Simulation summary

DFT (r2SCAN) gives the (010) surface of Mn3Fe3Cu2 [Pmmm] a γ_surf of 1.99 J/m². DFT (r2SCAN) predicts that β-HgCrO4 (111) (ISPIN = 1) has a γ_surf of 0.34 J/m². DFT (r2SCAN) gives the (310) surface of Cu8As [I4/mmm] a γ_surf of 1.28 J/m². DFT (r2SCAN) predicts that the (1-11) surface of Ca32HfTi7N32 [P1] (remark: may be polar) has a γ_surf of 1.28 J/m². DFT (PBEsol) predicts that the (103) surface of Hf4PdAg [P4/mmm] has a γ_surf of 1.84 J/m². r2SCAN+rVV10 gives α-Ge3N4 (10-10) a γ_surf of 2.53 J/m². DFT (r2SCAN) gives the (001) surface plane of zirconium titanium oxide (ZrTi2O6) [C2/m] a γ_surf of 1.06 J/m². DFT (r2SCAN) predicts that Cu2ZnSiSe2S2 (110) [Pc] has a γ_surf of 0.36 J/m². DFT (r2SCAN) predicts that the (12-32) surface plane of indium tin selenide (In4SnSe8) [R3m] has a γ_surf of 0.27 J/m². DFT (r2SCAN) predicts that the (105) surface plane of yttrium bismuth telluride (Y3BiTe2) [Immm] has a γ_surf of 0.56 J/m². DFT (r2SCAN) gives the (001) surface plane of neodymium nickel antimonide (Nd5Ni2Sb) [I4/mcm] (ISPIN = 1) a γ_surf of 0.75 J/m². DFT (r2SCAN) predicts that the (314) surface plane of LiSc4Pt3 intermetallic [I4/mmm] has a γ_surf of 1.47 J/m². DFT (r2SCAN) gives the (11-1) surface plane of sodium copper fluoride (Na2CuF4) [P2_1/c] a γ_surf of 0.38 J/m². r2SCAN+rVV10 predicts that the (011) surface plane of barium gold antimonide (Ba3Au4Sb4) [Immm] has a γ_surf of 0.69 J/m². DFT (r2SCAN) gives V5SiC2 (001) [Cmcm] a γ_surf of 2.69 J/m². DFT (r2SCAN) predicts that Cu2SiSeS2 (110) [Cmc2_1] has a γ_surf of 0.41 J/m². DFT (r2SCAN) gives the (102) surface plane of yttrium tungsten boride (YWB4) [Immm] a γ_surf of 1.78 J/m². r2SCAN+rVV10 predicts that the (211) surface plane of hafnium aluminum phosphide (Hf4AlP) [I422] has a γ_surf of 2.32 J/m². r2SCAN+rVV10 predicts that Ge2TeSe (01-12) [R-3m] (remark: perhaps lowered by a distortion) has a γ_surf of 0.36 J/m². r2SCAN+rVV10 gives the (20-21) surface plane of LiGa5 intermetallic [P6/mmm] (remark: perhaps lowered by a distortion) a γ_surf of 0.23 J/m². DFT (r2SCAN) predicts that the (100) surface of Ba24Si7O36(PO4) [I-4m2] has a γ_surf of 0.88 J/m². r2SCAN+U+rVV10 gives the (010) surface plane of strontium copper fluoride (Sr2CuF6) [Cmce] a γ_surf of 0.74 J/m². r2SCAN+rVV10 predicts that the (110) surface of luzonite Ga3AlAs4 [P-43m] has a γ_surf of 0.89 J/m². r2SCAN+rVV10 gives Zn5TeSe4 (11-20) [R3m] a γ_surf of 0.48 J/m². DFT (r2SCAN) gives the (331) surface of DyPd2Sn [Fm-3m] a γ_surf of 1.22 J/m². DFT (r2SCAN) predicts that the (111) surface plane of V2RhIr5 intermetallic [P4/mmm] has a γ_surf of 3.01 J/m². DFT (r2SCAN) gives In28Ga3SbO48 (11-1) [P-1] a γ_surf of 0.93 J/m². DFT (r2SCAN) predicts that the (110) surface of Ga2SiS [I-42d] has a γ_surf of 0.76 J/m². DFT (r2SCAN) gives Sc6SiSe5 (131) [C2/m] a γ_surf of 0.63 J/m². DFT (r2SCAN) predicts that AuSn7Ge16O48 (021) [C2] has a γ_surf of 0.90 J/m². DFT (r2SCAN) gives the (150) surface plane of niobium nickel boride (NbNiB) [Cmcm] (ISPIN = 1) a γ_surf of 2.93 J/m². r2SCAN+rVV10 predicts that the (110) surface plane of strontium hafnium titanium oxide (Sr4Hf3TiO12) [Im-3m] has a γ_surf of 1.49 J/m².